DFT results

Crystal & Symmetry & System & Theory & Result \\
\hline
W4S3Se5 & Cm & -3% uniaxial strain along [010] & PBE+D3(BJ) & longest Se–X distance (X = first-shell neighbor) 2.549 Å; average strain perpendicular to the loading direction 0.482 % \\
Ga$_2$AlP$_2$As & P3m1 & - & GFN1-xTB (tight binding) & lowest zone-center optical phonon frequency (negative if imaginary) 53.93 cm^-1 \\